With DFT (PBEsol), we obtain for CoLuSi in P4/nmm, #129 an energy of formation of -0.81 eV per atom.
Calculations on NiPtIrSi₃ in R3m, #160 with optB88-vdW (remark: doubtful: it includes the strain energy of another functional's geometry) yield an energy of formation of -0.34 eV per atom.
Calculations on Ga6N2P2SbAs in P1 with vdW-DF3-opt2 (remark: doubtful: it includes the strain energy of another functional's geometry) yield an energy of formation of -0.22 eV per atom.
With HSE06 hybrid DFT, we obtain for HgRu₃SiGe in I4/mmm, #139 an energy of formation of -0.29 eV per atom.
Calculations on CrTa in Pm-3m, #221 with HSE06 hybrid DFT (remark: doubtful: it includes the strain energy of another functional's geometry) yield an energy of formation of 0.47 eV per atom.
Calculations on LiKSe in P-6m2, #187 with BLYP yield an energy of formation of -1.30 eV per atom.
With AM05, we obtain for LiCuInAlTe2S2 in P1 (remark: doubtful: it includes the strain energy of another functional's geometry) an energy of formation of -0.58 eV per atom.
Calculations on IrRuMgGe in F-43m, #216 with HSE06 hybrid DFT yield an energy of formation of -0.48 eV per atom.